First-principles data

Formula & Symmetry & Case & Method & Remark & Result \\
\hline
ScV2N & Cmmm & - & PET-MAD-S 1.6 (machine-learned potential) & without LO-TO splitting & highest Γ-point phonon frequency 644 cm-1 \\
matlockite-type SrFI & - & - & DFT-PBEsol & - & static relative permittivity 7.8 \\
HfZr2C2 & R-3m & on the lattice of HfTi2C2 & rVV10 & - & D(E) averaged from about 0.2 eV below to about 0.2 eV above EF 0.365 states/eV per atom \\
ordered Hg0.2Zn0.8S & I-4 & - & DFT-PBEsol & - & static relative permittivity 10.7 \\
Ga3AlN2P2 & Cm & - & PET-OMAD-S (machine-learned potential) & - & formation enthalpy -0.43 eV per atom \\
ordered Na0.5Li1.5BeS2 & Cm & - & r2SCAN+rVV10 & - & computed electronic band gap 4.57 eV \\
Cs3RbNa4Se2Te2 & I4mm & - & PET-MAD-S 1.6 (machine-learned potential) & - & transverse acoustic velocity vT in polycrystalline form 1.588 km/s; θD^el 159.4 K \\
BaPdTe & I41md & - & DFT-HSE06 & - & computed electronic band gap 1.02 eV \\